DFT results

With PW91, we obtain for the (11-20) facet of ordered InP0.5As0.5 (R3m) (8.6 Å thick) an E_vac − E_CBM of 4.1 eV.

With HSE06@PBE, we obtain for the (0 0 1) facet of scheelite-type GeO4Zr (7.9 Å thick) an E_vac − E_CBM of 3.1 eV.

Calculations on the (11-20) facet of MgS2 (R-3m) (3.9 Å thick) with r²SCAN yield an E_vac − E_CBM of 3.7 eV.

With vdW-DF-cx, we obtain for a sheet of Si2AsP (Cm) (1 layer) (remark: doubtful) an E_vac − E_CBM of 4.0 eV.

With PBEsol, we obtain for a slab cut parallel to the (110) plane of S4SnTi (roughly 8 angstroms thick, using the ordered phase's crystallographic axes, outermost sulfur atoms replaced by tellurium) an E_vac − E_CBM of 5.5 eV.

Calculations on the (1 1 0) facet of galena (PbS) (12.5 Å thick) with PBE yield an E_vac − E_CBM of 3.4 eV. As measured, PbS (Fm-3m) has an electron affinity of 4.6 eV (300 K).

With PBEsol, we obtain for the (1 0 0) facet of CLi2Sr2Te (Pmn21) (8.2 Å thick) an E_vac − E_CBM of 2.2 eV.

With SCAN, we obtain for the (100) surface of Ba2SnPbO6 (I4/m) (11.8 Å film) an E_vac − E_CBM of 5.7 eV.

With LDA, we obtain for the (0 1 0) facet of ordered MgSe0.75Te0.25 (Cm) (10.7 Å thick) an E_vac − E_CBM of 3.6 eV.

Calculations on a sheet of HfSn2Se6 (C2/m) (1 layer) with PBE0@PBE yield an E_vac − E_CBM of 5.0 eV.

With r²SCAN, we obtain for the (1 0 0) facet of ordered InAs0.6Sb0.4 (I-4m2) (8.9 Å thick) an E_vac − E_CBM of 3.9 eV.

Calculations on a two-dimensional (2D) nanosheet of GeSe with PBEsol+SOC yield an E_vac − E_CBM of 3.5 eV.

With LDA, we obtain for neutral bismuth on the antimony site in a sheet of BiSbSe2Te (20 atoms/cell) an E_vac − E_CBM of 4.9 eV.

Calculations on the (0 1 0) facet of ordered In0.8Al0.2P0.8Sb0.2 (Cm) (6.3 Å thick) with PBEsol yield an E_vac − E_CBM of 4.5 eV.

Calculations on the (11-20) surface of delafossite CuInO2 (R-3m) (10.1 Å film) with PBE+D3 yield an E_vac − E_CBM of 4.5 eV.

With LDA, we obtain for a two-dimensional (2D) nanosheet of IIn an E_vac − E_CBM of 3.0 eV.

With HSE06, we obtain for a sheet of δ-GaSe (P63mc) (2 layers) an E_vac − E_CBM of 3.6 eV. As measured, GaSe (phase not stated) has an electron affinity of 3.35 eV.

Calculations on the (0 0 1) facet of wolframite-type O4WZn (9.9 Å thick) with PBEsol yield an E_vac − E_CBM of 4.9 eV.

Calculations on a sheet of 2H-WTe2 (P63/mmc) (3 layers) with vdW-DF-cx yield an E_vac − E_CBM of 3.9 eV.

Calculations on a two-dimensional (2D) nanosheet of ordered SnS1.5Se0.5 (Pm) (3 ML) with r2SCAN+rVV10 (remark: doubtful) yield an E_vac − E_CBM of 5.2 eV.

With PBE+rVV10L, we obtain for the (0 1 0) facet of AlAs3GaIn (Imm2) (8.2 Å thick) an E_vac − E_CBM of 4.1 eV.

Calculations on a sheet of Hf2SnS6 (C2/m) (2 layers) with r2SCAN+rVV10 yield an E_vac − E_CBM of 5.5 eV.

With PBE+D3(BJ), we obtain for a two-dimensional (2D) nanosheet of 3R-S2W (R3m) (3 ML) (remark: doubtful) an E_vac − E_CBM of 3.9 eV.

Calculations on the (0 1 0) facet of Hg6SeTe5 (Cm) (6.8 Å thick) with LDA yield an E_vac − E_CBM of 4.5 eV.